Relaxed structures from a DFT study of a Si vacancy near the interface of Al2O3 on Si(001)

They can include metastable forms and reference structures, such as a clean host or a free molecule. Learned potentials proposed many of the starting structures, and made any amorphous part.

A periodic cell (Al54H4O93Si103, charge -4), relaxed in r2SCAN:
254
Lattice="10.8885 0 0 0 10.8885 0 0.0498 0.3116 31.9149" pbc="T T T"
O 1.46 4.271 0.044
O 4.047 7.104 0.123
Si 6.021 10.456 0.531
Si 8.375 2.596 0.584
Si 0.249 5.324 0.566
Si 5.118 5.933 0.574
Si 10.715 0.461 0.728
Si 2.573 3.223 0.741
Si 7.753 8.791 0.693
Si 3.062 8.27 0.753
Si 6.885 1.356 1.891
Si 9.573 4.183 1.909
Si 1.396 6.993 1.86
Si 6.813 6.992 1.884
Si 9.522 9.727 1.933
Si 1.446 1.577 2.001
Si 4.115 4.366 2.036
Si 4.324 9.706 2.036
Si 5.516 2.85 3.21
Si 8.213 5.606 3.212
Si 2.857 0.181 3.293
Si 0.065 8.355 3.25
Si 8.242 0.167 3.412
Si 0.018 2.882 3.376
Si 2.725 5.7 3.377
Si 5.552 8.294 3.424
Si 6.86 4.23 4.597
Si 9.571 6.98 4.613
Si 4.162 1.556 4.682
Si 1.399 4.272 4.701
Si 1.449 9.714 4.654
Si 9.616 1.516 4.775
Si 4.107 7.018 4.761
Si 6.896 9.67 4.758
Si 2.752 2.887 6.048
Si 8.186 2.891 6.04
Si 0.036 5.646 6.035
Si 5.483 5.569 6.007
Si 5.494 0.147 6.065
Si 0.168 0.201 6.111
Si 8.264 8.306 6.073
Si 2.817 8.441 6.124
Si 6.81 1.548 7.425
Si 4.167 4.192 7.394
Si 9.547 4.264 7.379
Si 6.848 6.928 7.382
Si 1.415 7.019 7.402
Si 9.648 9.691 7.397
Si 1.58 1.486 7.571
Si 4.089 9.872 7.571
Si 8.213 0.136 8.719
Si 0.027 2.863 8.692
Si 2.767 5.575 8.703
Si 5.476 8.326 8.698
Si 5.242 2.639 8.833
Si 8.168 5.562 8.766
Si 0.127 8.41 8.809
Si 3.329 0.788 9.329
Si 6.748 4.107 10.005
Si 9.567 7 10.047
Si 1.564 9.857 10.045
Si 9.57 1.491 10.105
Si 1.376 4.212 10.06
Si 4.123 6.94 10.078
Si 6.833 9.668 10.088
Si 5.321 0.253 11.115
Si 2.707 2.61 11.146
Si 8.113 2.802 11.43
Si 5.497 5.527 11.404
Si 10.899 5.605 11.366
Si 2.733 8.312 11.411
Si 8.189 8.296 11.442
Si 0.035 10.978 11.47
Si 4.076 4.014 12.539
Si 4.211 9.704 12.605
Si 6.733 1.347 12.736
Si 9.513 4.237 12.687
Si 1.381 1.51 12.78
Si 1.366 6.907 12.765
Si 6.867 6.904 12.821
Si 9.503 9.65 12.86
Si 2.796 5.398 13.903
Si 2.827 10.945 14.018
Si 5.391 2.758 14.061
Si 10.816 2.891 14.059
Si 5.493 8.389 14.055
Si 8.238 5.521 14.202
Si 10.858 8.235 14.182
Si 8.095 11.001 14.274
Si 4.067 6.932 15.162
Si 1.43 4.145 15.349
Si 6.774 4.088 15.438
Si 1.419 9.644 15.378
Si 4.083 1.403 15.537
Si 9.46 1.621 15.54
Si 9.569 6.868 15.697
Si 6.723 9.609 15.717
Si 0.451 0.59 16.421
Si 5.612 5.814 16.456
Si 2.162 2.241 16.552
Si 2.638 8.084 16.605
Si 0.513 5.747 16.755
Si 7.882 2.689 17.019
Si 7.949 8.044 17.035
Si 5.56 0.356 17.087
O 1.552 6.967 17.226
O 6.795 6.745 17.39
O 6.921 1.331 17.538
H 4.872 5.355 17.672
O 3.593 8.632 17.787
H 0.163 0.31 17.866
O 2.244 2.327 18.241
O 0.447 4.981 18.224
O 8.131 3.377 18.448
O 8.416 8.663 18.469
O 5.186 0.295 18.76
Al 6.364 6.172 19.121
Al 1.185 3.6 19.225
Al 1.646 0.83 19.265
O 1.54 10.001 19.3
Al 6.984 0.868 19.407
O 2.63 4.696 19.509
Al 3.749 8.239 19.455
O 8.758 0.608 19.616
O 5.437 7.567 19.559
O 0.384 2.052 19.692
O 5.61 4.706 19.726
O 7.949 5.692 19.736
Al 1.198 6.043 19.683
O 2.259 7.462 20.024
Al 8.615 9.647 19.965
Al 7.472 3.856 20.111
O 10.7 7.185 20.069
O 6.556 2.267 20.34
Al 0.87 8.761 20.35
O 6.878 10.159 20.413
Al 4.477 10.988 20.445
O 2.94 0.991 20.505
Al 4.049 4.485 20.496
Al 9.823 1.649 20.591
O 0.459 4.651 20.609
Al 9.083 6.692 20.637
O 4.316 9.296 20.766
O 10.18 9.623 20.792
Al 6.083 8.501 21.046
O 9.043 3.193 21.099
O 8.099 8.15 21.127
O 4.187 3.073 21.555
O 6.118 6.747 21.853
O 5.169 0.737 21.98
O 10.59 0.954 22.031
Al 2.934 1.866 22.042
O 6.905 4.086 22.031
O 3.46 5.506 21.951
Al 5.856 2.5 22.058
Al 10.414 4.502 22.073
O 1.383 9.213 22.114
O 9.076 5.732 22.153
O 1.624 3.057 22.378
Al 10.652 10.053 22.501
Al 4.664 6.5 22.74
O 6.251 9.148 22.807
O 7.367 1.693 22.9
Al 8.332 3.158 22.909
Al 2.197 4.645 22.888
Al 8.224 8.469 22.927
Al 6.677 10.935 22.895
O 0.736 5.613 23.037
Al 7.194 5.643 23.029
O 10.014 8.32 23.191
O 2.228 0.86 23.315
O 3.977 7.977 23.309
O 8.386 10.252 23.262
Al 0.49 1.878 23.42
O 10.098 3.219 23.36
Al 2.434 8.799 23.419
Al 0.042 7.001 23.935
O 5.271 2.742 23.959
O 5.488 5.59 23.988
O 7.712 7.151 23.991
O 10.805 10.808 24.243
O 7.974 4.386 24.256
Al 5.007 9.184 24.291
O 2.992 4.174 24.39
O 5.738 10.848 24.521
O 1.474 7.856 24.578
Al 4.743 4.229 24.686
O 3.193 9.753 24.785
Al 9.179 10.514 24.841
Al 2.111 0.468 25.076
Al 5.063 1.44 25.093
O 1.048 2.106 25.233
O 10.264 6.174 25.347
Al 8.875 5.082 25.563
O 3.432 1.601 25.703
Al 7.424 7.692 25.661
O 5.732 8.299 25.669
O 8.563 9.081 25.706
Al 2.318 3.204 25.823
O 8.579 0.649 26.179
Al 2.029 8.485 26.184
O 4.485 4.359 26.472
O 1.855 4.948 26.511
O 7.736 6.105 26.456
O 1.426 10.261 26.459
O 5.879 2.044 26.561
O 9.874 4.234 26.796
O 3.485 7.458 26.775
Al 0.291 5.765 26.902
Al 3.386 5.721 27.059
Al 7.368 1.404 27.17
O 0.817 7.547 27.167
Al 5.199 8.125 27.432
Al 8.237 9.778 27.369
O 2.732 2.928 27.744
Al 4.728 2.892 27.68
O 7.28 8.302 27.69
Al 0.423 10.875 27.793
Al 9.69 3.002 28.004
O 9.938 9.742 27.965
O 7.973 2.676 28.181
Al 7.637 6.601 28.183
O 7.061 10.916 28.205
O 5.674 6.564 28.281
O 10.622 1.537 28.351
O 4.713 9.454 28.383
O 9.464 6.897 28.526
Al 10.661 8.151 28.473
O 0.537 5.243 28.666
O 4.439 1.381 28.776
O 3.327 5.302 28.845
Al 1.918 4.214 28.925
Al 2.709 1.573 28.966
O 5.614 3.807 28.951
O 1.823 10.965 28.955
Al 5.471 10.781 29.147
O 7.98 5.245 29.307
Al 5.01 5.427 29.442
Al 7.295 3.658 29.552
Al 9.84 5.43 29.64
O 9.928 3.544 29.683
O 1.646 2.711 29.909
O 0.597 8.628 29.853
Al 10.847 2.099 30.237
Al 1.424 9.97 30.415
O 5.738 10.944 30.853
O 0.417 0.453 31.052
O 5.529 5.572 31.053
O 7.565 3.166 31.158
O 10.338 6.043 31.17
H 8.214 8.727 31.212
H 3.427 2.939 31.542
O 2.663 9.607 31.494
O 9.804 2.006 31.881

A periodic cell (Al54H4O93Si103, charge -3, net moment 1 μB), relaxed in r2SCAN:
254
Lattice="10.8885 0 0 0 10.8885 0 0.0498 0.3116 31.9149" pbc="T T T"
O 1.453 4.286 0.004
O 4.041 7.117 0.1
Si 0.24 5.337 0.539
Si 5.998 10.46 0.517
Si 8.364 2.6 0.578
Si 5.107 5.948 0.564
Si 10.701 0.456 0.726
Si 2.562 3.246 0.724
Si 3.053 8.281 0.726
Si 7.734 8.802 0.676
Si 1.381 7.011 1.827
Si 6.848 1.369 1.864
Si 9.568 4.197 1.886
Si 6.799 7.008 1.875
Si 9.492 9.731 1.93
Si 1.439 1.587 1.978
Si 4.094 4.397 2.03
Si 4.308 9.709 2.026
Si 5.497 2.872 3.19
Si 8.207 5.622 3.191
Si 0.049 8.36 3.224
Si 2.845 0.19 3.274
Si 0.009 2.895 3.35
Si 8.187 0.177 3.387
Si 2.703 5.736 3.365
Si 5.535 8.303 3.42
Si 6.848 4.255 4.573
Si 9.561 6.992 4.596
Si 1.425 9.724 4.622
Si 9.57 1.528 4.711
Si 4.146 1.575 4.654
Si 1.394 4.289 4.674
Si 4.084 7.049 4.767
Si 6.862 9.685 4.761
Si 0.111 0.218 6.026
Si 2.705 2.861 6.02
Si 8.198 2.925 6.001
Si 5.471 5.587 5.989
Si 0.037 5.66 6.01
Si 5.45 0.174 6.07
Si 8.251 8.321 6.053
Si 2.801 8.499 6.134
Si 4.134 4.195 7.343
Si 6.856 1.548 7.37
Si 9.576 4.264 7.364
Si 1.418 7.03 7.377
Si 6.827 6.962 7.367
Si 9.658 9.69 7.364
Si 1.588 1.353 7.473
Si 4.002 9.992 7.638
Si 0.087 2.811 8.623
Si 8.248 0.147 8.691
Si 2.789 5.594 8.68
Si 8.196 5.596 8.734
Si 5.441 8.382 8.694
Si 5.396 2.776 8.751
Si 0.139 8.412 8.79
Si 3.924 1.108 9.702
Si 1.621 9.876 9.939
Si 1.427 4.178 10.001
Si 6.82 4.179 10.031
Si 9.611 6.988 10.025
Si 9.616 1.494 10.073
Si 4.137 6.954 10.072
Si 6.891 9.655 10.055
Si 2.794 2.673 11.213
Si 5.482 0.19 11.277
Si 0.071 5.583 11.339
Si 8.182 2.828 11.409
Si 5.53 5.573 11.415
Si 2.721 8.327 11.367
Si 8.243 8.292 11.43
Si 0.089 10.958 11.405
Si 4.139 4.075 12.593
Si 4.203 9.663 12.626
Si 1.415 1.489 12.744
Si 9.55 4.266 12.677
Si 1.407 6.915 12.744
Si 6.823 1.436 12.79
Si 6.907 6.935 12.826
Si 9.551 9.672 12.824
Si 2.831 5.452 13.938
Si 10.858 2.906 14.02
Si 2.865 10.963 14.017
Si 5.455 2.828 14.115
Si 10.889 8.246 14.142
Si 5.523 8.392 14.076
Si 8.281 5.545 14.203
Si 8.151 11.006 14.253
Si 4.152 6.912 15.219
Si 1.45 4.166 15.333
Si 1.457 9.638 15.344
Si 4.112 1.444 15.527
Si 9.512 1.623 15.506
Si 6.828 4.162 15.504
Si 9.599 6.918 15.673
Si 6.767 9.647 15.7
Si 0.496 0.583 16.389
Si 2.179 2.268 16.54
Si 5.691 5.868 16.621
Si 2.679 8.086 16.585
Si 0.524 5.776 16.73
Si 7.959 2.703 17.014
Si 7.962 8.066 17.024
Si 5.59 0.395 17.064
O 1.581 6.978 17.196
O 6.837 6.869 17.332
O 6.963 1.357 17.515
H 4.893 5.329 17.744
H 0.211 0.331 17.842
O 3.59 8.679 17.781
O 2.198 2.347 18.224
O 0.428 5.013 18.2
O 8.491 8.715 18.421
O 8.263 3.32 18.469
O 5.194 0.365 18.738
Al 1.605 0.838 19.232
Al 1.089 3.608 19.209
O 1.526 10.007 19.309
Al 7.009 0.883 19.376
Al 3.712 8.273 19.441
O 8.776 0.599 19.604
O 2.527 4.665 19.565
O 5.416 7.618 19.613
O 0.35 2.046 19.682
Al 1.166 6.037 19.697
O 5.456 4.676 19.837
O 7.929 5.608 19.854
Al 8.64 9.631 19.925
Al 6.268 6.162 19.989
O 2.249 7.459 20.021
Al 7.608 3.769 20.113
O 10.694 7.192 20.083
O 6.578 2.275 20.326
O 6.906 10.169 20.347
Al 4.43 0.206 20.396
Al 0.86 8.761 20.354
O 2.882 1.046 20.49
Al 9.829 1.603 20.609
Al 3.92 4.416 20.553
O 0.321 4.665 20.576
Al 9.12 6.635 20.685
O 4.271 9.4 20.703
O 10.168 9.611 20.806
Al 6.01 8.715 20.968
O 8.077 8.1 21.095
O 9.065 3.137 21.151
O 4.134 3.029 21.624
O 6.115 6.596 21.773
O 5.204 0.726 21.93
O 10.602 0.928 22.038
Al 2.819 1.882 22.045
O 3.414 5.482 21.99
Al 5.849 2.49 22.059
O 6.927 4.044 22.062
Al 10.431 4.434 22.118
O 1.374 9.201 22.12
O 9.088 5.694 22.222
O 1.531 3.087 22.383
Al 10.642 10.032 22.51
Al 4.657 6.457 22.734
O 6.201 9.127 22.744
O 7.364 1.658 22.911
Al 8.211 8.433 22.887
Al 6.658 10.921 22.895
Al 8.324 3.112 22.958
Al 2.176 4.628 22.955
O 0.722 5.589 23.059
Al 7.222 5.569 23.084
O 9.997 8.296 23.186
O 2.184 0.873 23.334
O 3.978 7.948 23.264
O 8.342 10.206 23.25
O 10.07 3.17 23.431
Al 2.426 8.759 23.411
Al 0.434 1.814 23.492
Al 10.906 6.978 23.945
O 5.294 2.725 23.976
O 5.484 5.566 23.983
O 7.653 7.141 23.958
O 10.745 10.816 24.241
O 7.957 4.345 24.305
Al 4.981 9.168 24.276
O 2.995 4.114 24.41
O 5.726 10.824 24.501
O 1.464 7.832 24.576
Al 4.747 4.202 24.705
O 3.199 9.742 24.737
Al 9.127 10.488 24.833
Al 2.143 0.45 25.094
Al 5.076 1.421 25.101
O 1.045 2.065 25.283
O 10.244 6.158 25.358
Al 8.87 5.055 25.595
Al 7.399 7.673 25.647
O 5.708 8.279 25.645
O 3.445 1.576 25.717
O 8.543 9.05 25.696
Al 2.309 3.179 25.859
O 8.542 0.618 26.175
Al 2.006 8.446 26.195
O 7.714 6.09 26.445
O 1.431 10.228 26.442
O 4.48 4.344 26.485
O 1.846 4.94 26.497
O 5.875 2.026 26.573
O 9.875 4.217 26.812
O 3.47 7.437 26.767
Al 0.285 5.745 26.913
Al 3.372 5.7 27.072
Al 7.358 1.384 27.188
O 0.801 7.525 27.173
Al 5.184 8.109 27.421
Al 8.219 9.758 27.361
Al 4.718 2.874 27.691
O 7.253 8.285 27.674
O 2.715 2.921 27.757
Al 0.412 10.859 27.771
O 9.928 9.724 27.942
Al 9.683 2.983 28.014
O 7.965 2.662 28.184
Al 7.617 6.586 28.174
O 7.051 10.893 28.214
O 10.608 1.515 28.348
O 5.655 6.547 28.271
O 4.691 9.445 28.356
O 9.447 6.879 28.507
Al 10.641 8.137 28.473
O 0.533 5.229 28.674
O 4.422 1.364 28.772
O 3.313 5.289 28.858
O 1.804 10.948 28.94
Al 2.693 1.553 28.968
O 5.599 3.794 28.958
Al 1.907 4.202 28.976
Al 5.45 10.761 29.139
O 7.967 5.23 29.294
Al 5 5.417 29.446
Al 7.28 3.648 29.549
Al 9.824 5.418 29.632
O 9.924 3.53 29.687
O 1.636 2.681 29.925
O 0.573 8.614 29.854
Al 10.831 2.078 30.24
Al 1.403 9.959 30.404
O 5.706 10.929 30.841
O 0.391 0.433 31.049
O 5.53 5.575 31.052
O 7.555 3.163 31.152
O 10.317 6.053 31.152
H 8.194 8.733 31.198
H 3.439 2.965 31.54
O 2.664 9.62 31.466
O 9.79 2.001 31.884

A periodic cell (Al54H4O93Si103, charge -3, net moment 1 μB), relaxed in r2SCAN:
254
Lattice="10.8885 0 0 0 10.8885 0 0.0498 0.3116 31.9149" pbc="T T T"
O 1.414 4.288 0.03
O 3.994 7.139 0.108
Si 0.206 5.345 0.546
Si 5.957 10.475 0.527
Si 8.338 2.612 0.579
Si 5.064 5.974 0.571
Si 10.659 0.468 0.73
Si 2.533 3.266 0.75
Si 3.011 8.299 0.748
Si 7.683 8.816 0.696
Si 1.339 7.018 1.842
Si 6.821 1.389 1.873
Si 9.524 4.219 1.89
Si 6.743 7.036 1.908
Si 1.41 1.588 1.977
Si 4.268 9.727 2.04
Si 9.421 9.757 1.958
Si 4.057 4.439 2.056
Si 5.476 2.906 3.186
Si 8.163 5.641 3.199
Si 10.873 8.365 3.211
Si 2.807 0.203 3.288
Si 10.862 2.901 3.332
Si 8.099 0.182 3.442
Si 2.677 5.786 3.409
Si 5.483 8.339 3.46
Si 4.151 1.587 4.638
Si 6.811 4.288 4.593
Si 9.5 7.013 4.609
Si 1.379 9.695 4.593
Si 9.524 1.554 4.701
Si 1.347 4.304 4.661
Si 4.026 7.137 4.846
Si 6.727 9.737 4.866
Si 0.051 0.177 5.966
Si 2.733 2.907 5.966
Si 8.166 2.936 6.004
Si 5.445 5.649 6.004
Si 10.878 5.652 5.998
Si 8.175 8.342 6.064
Si 5.245 0.189 6.224
Si 2.722 8.611 6.23
Si 1.614 1.315 7.309
Si 6.836 1.532 7.346
Si 4.129 4.228 7.341
Si 1.398 6.997 7.337
Si 9.584 4.232 7.36
Si 6.751 7.032 7.422
Si 9.619 9.681 7.358
Si 3.399 10.421 8.055
Si 0.143 2.762 8.637
Si 8.229 0.144 8.692
Si 5.49 2.868 8.717
Si 2.789 5.608 8.684
Si 8.195 5.61 8.722
Si 0.077 8.323 8.734
Si 5.295 8.505 8.731
Si 4.156 1.268 9.817
Si 1.632 9.665 9.886
Si 1.456 4.169 10.002
Si 9.643 1.461 10.059
Si 6.884 4.199 10.068
Si 4.185 6.922 10.084
Si 9.6 6.954 10.054
Si 6.895 9.624 10.054
Si 2.82 2.69 11.241
Si 5.568 0.161 11.342
Si 0.089 5.557 11.345
Si 0.177 10.95 11.345
Si 8.235 2.811 11.416
Si 5.573 5.563 11.442
Si 2.773 8.253 11.396
Si 8.259 8.285 11.44
Si 4.191 4.067 12.617
Si 4.222 9.647 12.636
Si 1.461 1.465 12.746
Si 9.578 4.253 12.695
Si 6.881 1.445 12.826
Si 1.417 6.883 12.768
Si 9.622 9.653 12.792
Si 6.941 6.93 12.851
Si 2.857 5.431 13.942
Si 10.899 2.886 14.004
Si 2.895 10.949 14.018
Si 5.488 2.809 14.142
Si 0.03 8.23 14.144
Si 5.554 8.382 14.077
Si 8.309 5.538 14.21
Si 8.219 11 14.242
Si 4.179 6.901 15.213
Si 1.478 4.139 15.334
Si 1.492 9.622 15.341
Si 4.131 1.424 15.532
Si 9.549 1.628 15.503
Si 6.86 4.158 15.51
Si 9.622 6.912 15.676
Si 6.806 9.648 15.684
Si 0.522 0.563 16.379
Si 2.192 2.24 16.516
Si 5.721 5.868 16.612
Si 2.706 8.068 16.572
Si 0.548 5.77 16.708
Si 5.632 0.394 17.036
Si 7.99 2.699 17.002
Si 7.981 8.062 17.011
O 1.61 6.963 17.19
O 6.854 6.871 17.335
O 6.997 1.358 17.507
H 4.918 5.324 17.729
H 0.196 0.28 17.82
O 3.613 8.665 17.768
O 2.214 2.35 18.203
O 0.434 5.016 18.182
O 8.507 8.717 18.407
O 8.299 3.312 18.459
O 5.23 0.354 18.715
Al 1.624 0.833 19.199
Al 1.098 3.602 19.18
O 1.54 10.001 19.303
Al 7.028 0.879 19.363
Al 3.72 8.269 19.431
O 8.793 0.593 19.593
O 2.531 4.663 19.556
O 5.424 7.609 19.616
O 0.368 2.037 19.667
Al 1.173 6.032 19.68
O 5.458 4.673 19.827
O 7.939 5.598 19.846
Al 8.655 9.627 19.913
Al 6.278 6.153 19.988
O 2.259 7.454 20.013
Al 7.634 3.759 20.096
O 10.703 7.19 20.075
O 6.595 2.273 20.311
Al 0.871 8.756 20.345
O 6.925 10.169 20.346
Al 4.447 0.209 20.369
O 2.899 1.046 20.467
Al 3.924 4.412 20.542
Al 9.849 1.596 20.595
O 0.324 4.66 20.557
Al 9.13 6.628 20.673
O 4.284 9.404 20.685
O 10.178 9.606 20.802
Al 6.019 8.72 20.953
O 9.081 3.128 21.144
O 8.086 8.092 21.083
O 4.141 3.026 21.616
O 6.129 6.579 21.773
O 5.215 0.725 21.912
O 10.61 0.923 22.035
Al 2.828 1.874 22.026
Al 5.859 2.487 22.043
O 3.423 5.478 21.984
O 6.939 4.035 22.055
Al 10.439 4.427 22.102
O 1.382 9.193 22.115
O 9.097 5.69 22.214
O 1.539 3.082 22.373
Al 10.653 10.026 22.503
Al 4.667 6.451 22.727
O 6.205 9.12 22.733
O 7.37 1.653 22.905
Al 8.333 3.106 22.95
Al 2.183 4.623 22.944
Al 8.217 8.427 22.874
Al 6.663 10.917 22.881
O 0.728 5.583 23.048
Al 7.229 5.563 23.073
O 10.002 8.292 23.18
O 2.192 0.87 23.323
O 3.985 7.943 23.258
O 8.343 10.198 23.252
O 10.078 3.169 23.423
Al 2.43 8.747 23.407
Al 0.444 1.818 23.477
Al 10.91 6.97 23.933
O 5.297 2.723 23.971
O 5.489 5.564 23.983
O 7.66 7.137 23.951
O 10.754 10.804 24.24
O 7.963 4.341 24.299
Al 4.985 9.164 24.266
O 2.995 4.117 24.409
O 5.722 10.82 24.488
O 1.467 7.822 24.573
Al 4.75 4.199 24.698
O 3.195 9.732 24.737
Al 9.134 10.476 24.829
Al 2.139 0.444 25.083
Al 5.074 1.417 25.092
O 1.045 2.061 25.274
O 10.249 6.154 25.352
Al 8.871 5.056 25.587
Al 7.401 7.67 25.635
O 5.712 8.281 25.642
O 3.443 1.571 25.708
O 8.551 9.041 25.7
Al 2.311 3.171 25.849
O 8.539 0.603 26.177
Al 2.01 8.447 26.187
O 7.716 6.091 26.441
O 1.434 10.23 26.444
O 4.481 4.338 26.482
O 1.848 4.932 26.509
O 5.87 2.016 26.571
O 9.872 4.219 26.808
O 3.473 7.436 26.764
Al 0.286 5.746 26.908
Al 3.38 5.7 27.066
Al 7.354 1.377 27.185
O 0.803 7.526 27.171
Al 5.188 8.111 27.418
Al 8.219 9.757 27.359
Al 4.717 2.871 27.688
O 7.247 8.288 27.678
O 2.712 2.91 27.751
Al 0.409 10.864 27.765
O 9.929 9.726 27.945
Al 9.678 2.985 28.008
O 7.96 2.662 28.177
Al 7.613 6.588 28.168
O 7.05 10.893 28.222
O 10.606 1.522 28.344
O 5.651 6.544 28.269
O 4.69 9.442 28.362
O 9.443 6.882 28.505
Al 10.641 8.137 28.469
O 0.524 5.229 28.673
O 4.417 1.363 28.773
Al 1.903 4.199 28.943
O 3.311 5.285 28.852
Al 2.687 1.552 28.969
O 5.594 3.794 28.962
O 1.788 10.951 28.952
Al 5.445 10.762 29.141
O 7.958 5.233 29.293
Al 4.994 5.419 29.448
Al 7.278 3.647 29.541
Al 9.816 5.422 29.627
O 9.909 3.532 29.685
O 1.631 2.689 29.923
O 0.564 8.605 29.86
Al 10.824 2.087 30.237
Al 1.37 9.964 30.411
O 5.678 10.941 30.85
O 0.345 0.434 31.054
O 5.497 5.6 31.063
O 7.53 3.17 31.153
O 10.293 6.058 31.154
H 8.146 8.736 31.222
O 2.612 9.647 31.501
H 3.426 2.997 31.573
O 9.77 2.024 31.892
